Simulation summary

F_O in a-InGaZnO$_4$, O site originally coordinated by Ga (1.82 Å), Zn (2.01 Å) and In (2.11 Å); HSE06 (relaxed in HSE06) (remark: a learned potential made the glass; not checked against measurements; one site in one model; one of its charges may have a lower form; the ion has left its site, so it's more like an interstitial near a neutral vacancy; includes a lasting rearrangement of the glass); charge-state transition level (+/-) under the CBM: -0.37 eV
O_i in a-In$_2$O$_3$, where at net charge 0 the defect is a peroxide dumbbell, its two O ends bound to In at 2.17/2.46/2.46 Å and 2.12/2.22 Å respectively; HSE06 (remark: a learned potential made the glass; not checked against measurements, and a related check on crystals missed; the RPA puts such levels lower in energy; one site in one model; may include the glass's own relaxation; includes a lasting rearrangement of the glass); charge-state transition level (0/2-) under the CBM: 0.71 eV
interstitial O in amorphous Ga2O3, at a site where it rests at charge 0 as a peroxide ion, with O bonded to Ga at 1.93 Å, Ga at 1.95 Å, and O bonded to Ga at 1.93 Å; r2SCAN (remark: a learned potential made the glass; not checked against measurements, and a related check on crystals missed; the RPA puts such levels lower in energy; one site in one model; includes a lasting rearrangement of the glass); charge-state transition level (0/2-) under the CBM: 1.35 eV